First-principles data

tetragonal Sr2Rh4BiAs3 (space group P-4m2, tetragonal); DFT-r2SCAN; total spin mag. moment incl. SO coupling 0.49 μB per formula unit
tetragonal La5Si2Bi (space group I4/mcm, tetragonal); DFT-r2SCAN; total spin mag. moment incl. SO coupling 2.83 μB per formula unit
tetragonal HfZr2Ir (space group I-42m, tetragonal); DFT-r2SCAN; total spin mag. moment incl. SO coupling 0.27 μB per formula unit
Y8C4Bi (space group C2/m); DFT-r2SCAN; total spin mag. moment incl. SO coupling 3.50 μB per formula unit
hexagonal Ta2TeSe3 (space group P-6m2, hexagonal); r2SCAN+rVV10; total spin mag. moment incl. SO coupling 1.02 μB per formula unit
Ba4YSn3O12 (space group Im-3m); DFT-r2SCAN; total spin mag. moment incl. SO coupling 0.99 μB per formula unit
monoclinic MoNi3Pt2 (space group C2/m, monoclinic); DFT-r2SCAN; total spin mag. moment incl. SO coupling 1.09 μB per formula unit
cubic In8IrO8 (space group Fm-3m, cubic); DFT-r2SCAN; total spin mag. moment incl. SO coupling 0.85 μB per formula unit
Co2ScSnO6 (space group R3); r2SCAN+U; total spin mag. moment incl. SO coupling 3.00 μB per formula unit
Ba4SrAu (space group P21/m); DFT-r2SCAN; total spin mag. moment incl. SO coupling 0.64 μB per formula unit
orthorhombic LaYInSn (space group Amm2, orthorhombic); DFT-r2SCAN; total spin mag. moment incl. SO coupling 0.58 μB per formula unit
hexagonal Ti4AuInC2 (space group P-6m2, hexagonal); DFT-r2SCAN; total spin mag. moment incl. SO coupling 0.39 μB per formula unit
tetragonal Zr5AlPb2 (space group I4/mcm, tetragonal); DFT-r2SCAN; total spin mag. moment incl. SO coupling 0.69 μB per formula unit
orthorhombic RbPtOsO6 (space group Imma, orthorhombic); DFT-r2SCAN; total spin mag. moment incl. SO coupling 0.65 μB per formula unit
hexagonal La10Sn3As3 (space group P-62m, hexagonal); DFT-r2SCAN; total spin mag. moment incl. SO coupling 1.31 μB per formula unit
rhombohedral SrIrO3 (space group R-3c, rhombohedral); DFT-r2SCAN; total spin mag. moment incl. SO coupling 0.53 μB per formula unit
cubic Cs4RbU3O12 (space group Im-3m, cubic); DFT-r2SCAN; total spin mag. moment incl. SO coupling 0.00 μB per formula unit
tetragonal BaScMgSn2 (space group I-4m2, tetragonal); DFT-r2SCAN; total spin mag. moment incl. SO coupling 0.11 μB per formula unit
Ce3O4Te (space group P4/mmm); r2SCAN+U; total spin mag. moment incl. SO coupling 1.97 μB per formula unit
tetragonal Y2Ni3PtSi4 (space group P-4m2, tetragonal); DFT-r2SCAN; total spin mag. moment incl. SO coupling 0.56 μB per formula unit
tetragonal Pd12Au3Zn (space group P4/mmm, tetragonal); DFT-r2SCAN; total spin mag. moment incl. SO coupling 0.00 μB per formula unit
hexagonal La6NiTe2 (space group P-62m, hexagonal); r2SCAN+rVV10; total spin mag. moment incl. SO coupling 0.43 μB per formula unit
tetragonal Sr2LaRh4Sb3 (space group P-4m2, tetragonal); DFT-r2SCAN; total spin mag. moment incl. SO coupling 0.59 μB per formula unit
monoclinic Na2AuF8 (space group C2/m, monoclinic); DFT-r2SCAN; total spin mag. moment incl. SO coupling 1.00 μB per formula unit
cubic Ca3Ga3Sn2O12 (space group Ia-3d, cubic); DFT-r2SCAN; total spin mag. moment incl. SO coupling 1.00 μB per formula unit
La2Y3Ir2 (space group C2/m); DFT-r2SCAN; total spin mag. moment incl. SO coupling 0.00 μB per formula unit
rhombohedral Tl4AgNp3S8 (space group R-3m, rhombohedral); r2SCAN+rVV10; total spin mag. moment incl. SO coupling 9.60 μB per formula unit
tetragonal Ba2Sr5Bi3O2 (space group I4/mmm, tetragonal); r2SCAN+rVV10; total spin mag. moment incl. SO coupling 0.74 μB per formula unit
orthorhombic La5Ge2Sb2 (space group Cmce, orthorhombic); r2SCAN+rVV10; total spin mag. moment incl. SO coupling 0.70 μB per formula unit
monoclinic Ni3Ti3Te2O16 (space group Cm, monoclinic); r2SCAN+U; total spin mag. moment incl. SO coupling 4.00 μB per formula unit
hexagonal Ti10Sn3Sb3 (space group P-62m, hexagonal); DFT-r2SCAN; total spin mag. moment incl. SO coupling 2.37 μB per formula unit
Fe3Au4 (space group I4/mmm); DFT-r2SCAN; total spin mag. moment incl. SO coupling 9.15 μB per formula unit